We ran r2SCAN+rVV10 on C10H11Cl2NO2 (space group Pc) and found that its shortest C–H distance is 1.08 Å, its shortest O–N distance is 1.22 Å, its nearest-neighbour C–C distance is 1.39 Å and its shortest C–Cl distance is 1.82 Å.
We ran r2SCAN on YLaSbO2 (space group I4mm, tetragonal) and found that its shear elastic modulus is 31.5 GPa, its Young's modulus E is 82.6 GPa, its transverse contraction ratio is 0.31, its mass density is 5.95 g/cc, its bulk modulus is 72.3 GPa and its Ranganathan–Ostoja-Starzewski anisotropy index is 0.98.
We ran r2SCAN shifted to the HSE06 gap on Sr3In2O6 (space group I4/mmm) and found that its n(0) is 1.91, its electronic part of the relative permittivity (εel) is 3.66, its real refractive index (589 nm) is 1.97, its Δn(λ → ∞) is 0.034, its birefringence (λ = 589 nm) is 0.045 and its photon energy at which the direct absorption coefficient reaches 1 μm⁻¹ is 3.17 eV.
When IrZnBa3O6 (space group C2/c, monoclinic) is calculated with r2SCAN, the TMF is 22 K and the paramagnetic Curie temperature θp is 22 K.
When LiNaHSiB3O8 (space group P2_1/c, monoclinic) is calculated with r2SCAN, the Pugh's ductility index (B/G) is 1.53, the longitudinal sound velocity vL is 6.62 km s⁻¹, the speed of sound (transverse waves) is 3.91 km s⁻¹, the Debye sound velocity vD is 4.33 km s⁻¹, the Debye temperature θD is 601 K and the κ_min is 1.7 W m⁻¹ K⁻¹.
We ran r2SCAN+rVV10 on CdCs2BrCl3 (space group Immm, orthorhombic) and found that its V/N is 34.6 Å³ per atom.
We ran r2SCAN on Ga2CuPd4Sc (space group P4/mmm, tetragonal) and found that its scandium electric field gradient (Vzz) is 0.29 ×10²¹ V/m², its (Vxx − Vyy)/Vzz at the Sc site is 0.00, its magnitude of CQ(Sc) is 1.57 MHz, its highest pure quadrupole resonance frequency of scandium is 0.336 MHz, its palladium electric field gradient (Vzz) is -5.30 ×10²¹ V/m² and its (Vxx − Vyy)/Vzz at the Pd site is 0.85.
When Mn2CoTe4 (space group Fd-3m, cubic) is calculated with r2SCAN, the 3d-projected local density of states at the Fermi level per eV per cobalt atom is 0.92, the 3d-projected local density of states at the Fermi level per eV per manganese atom is 0.20, the 5s-projected local density of states at the Fermi level per eV per tellurium atom is 0.013 and the 5p-projected local density of states at the Fermi level per eV per tellurium atom is 0.43.
When AlCuPdCa (space group R3m, rhombohedral) is calculated with r2SCAN, the imaginary part of the dielectric constant due to interband transitions at 0.5 eV is 39, the imaginary part of the dielectric constant due to interband transitions at 0.75 eV is 12, the imaginary part of the dielectric constant due to interband transitions at 1 eV is 8.0, the imaginary part of the dielectric constant due to interband transitions at 1.25 eV is 11, the imaginary part of the dielectric constant due to interband transitions at 1.5 eV is 5.1 and the imaginary part of the dielectric constant due to interband transitions at 2 eV is 3.2.
We ran r2SCAN on Ga3Mg6Sr2 (space group P-62m, hexagonal) and found that its D(EF) is 0.57 per eV per atom.
When PdCo2Y3 (space group P4/mmm, tetragonal) is calculated with r2SCAN+SOC, the orbital magnetic moment of cobalt with spins along c is 0.051 μB, the orbital magnetic moment of palladium with spins along c is -0.003 μB, the cobalt orbital moment m_orb for S ∥ a is 0.054 μB and the palladium orbital moment m_orb for S ∥ a is 0.006 μB.
We ran r2SCAN+U+rVV10 on CoCu2F8 (space group P-1, triclinic) and found that its Pugh's ductility index (B/G) is 2.01, its longitudinal sound velocity vL is 4.69 km s⁻¹, its speed of sound (transverse waves) is 2.57 km s⁻¹, its Debye sound velocity vD is 2.86 km s⁻¹, its Debye temperature θD is 375 K and its κ_min is 1.1 W m⁻¹ K⁻¹.
When CuNa2SiS4 (space group I-4, tetragonal) is calculated with r2SCAN, the average QTAIM atomic volume of Na is 9.9 Å^3, the average QTAIM atomic volume of Cu is 13.8 Å^3, the average QTAIM atomic volume of Si is 5.8 Å^3 and the average QTAIM atomic volume of S is 31.2 Å^3.
We ran HSE06 on NiCrTe4 (space group C2/m) and found that its calculated E_gap is 0.00 eV.
We ran r2SCAN on CoMn2V (space group P4/mmm, tetragonal) and found that its vanadium electric field gradient (Vzz) is -0.38 ×10²¹ V/m², its (Vxx − Vyy)/Vzz at the V site is 0.00, its magnitude of CQ(V) is 0.477 MHz, its highest pure quadrupole resonance frequency of vanadium is 0.102 MHz, its manganese electric field gradient (Vzz) is 0.96 ×10²¹ V/m² and its (Vxx − Vyy)/Vzz at the Mn site is 0.00.
When ZnBa2H6 (space group Fm-3m, cubic) is calculated with HSE06, the calculated Eg (direct) is 2.77 eV and the calculated band gap in the presence of spin-orbit coupling is 2.77 eV.
We ran r2SCAN+rVV10 on TlAg2AsCl6 (space group R3) and found that its electron eff. mass (ab plane) is 1.6 m₀ and its effective mass of electrons along the crystallographic c axis is 1.1 m₀.
We ran r2SCAN+rVV10 on Pt2Rb4AsP (space group Amm2, orthorhombic) and found that its V/N is 28.7 Å³ per atom.
We ran r2SCAN+U on Mn3Si3O10 (space group C2/c, monoclinic) and found that its elastic modulus c46 is -14.3 GPa.
When Zn3RhSc4 (space group Pmmm, orthorhombic) is calculated with r2SCAN, the 3d-projected local density of states at the Fermi level per eV per scandium atom is 0.90, the 4d-projected local density of states at the Fermi level per eV per rhodium atom is 0.38 and the 3d-projected local density of states at the Fermi level per eV per zinc atom is 0.018.
We ran r2SCAN on RhHoSi (space group Pnma, orthorhombic) and found that its ⟨q_Bader⟩(Ho) is 1.57 e, its ⟨q_Bader⟩(Rh) is -1.25 e and its ⟨q_Bader⟩(Si) is -0.33 e.
We ran r2SCAN on Sr5Si4 (space group C2/m, monoclinic) and found that its shear elastic modulus is 26.4 GPa, its Young's modulus E is 64.2 GPa, its transverse contraction ratio is 0.21, its mass density is 3.44 g/cc, its bulk modulus is 34.9 GPa and its Ranganathan–Ostoja-Starzewski anisotropy index is 1.4.
When AlGa5Zn (space group P4/mmm, tetragonal) is calculated with r2SCAN, the intraband plasma frequency is 9.09 eV, the RMS Fermi velocity is 12.7 ×10⁵ m/s, the ρλ is 7.89 ×10⁻¹⁶ Ω m², the minimum unscreened plasma frequency is 7.85 eV, the ωp,max is 9.65 eV and the product of resistivity and electron mean free path along the most favourable axis is 7.10 ×10⁻¹⁶ Ω m².
When MoTi2Mg (space group P4/mmm, tetragonal) is calculated with r2SCAN, the volume-specific absorption cross-section σ_abs/V of a small sphere in H₂O (400–700 nm) is 11 μm²/μm³ and the volume-specific absorption cross-section σ_abs/V of a small sphere in H₂O (700–1350 nm) is 4.1 μm²/μm³.